Calculated properties

crystal & system & functional & result \\
\hline
gaseous Ca(OH)⁺ & singlet, cation of: hydroxocalcium & ωB97X-D3(BJ) & Ca-O distance 1.899 Å \\
gaseous Ca(thd)2 & thd: 2,2,6,6-tetramethyl-3,5-heptanedionato & PBE0-D3(BJ) & Ca-O distance (centre to ligand) 2.214 Å; intrinsic atomic orbital charge on the central Ca 1.81 e; Bader charge on the central Ca 1.66 e \\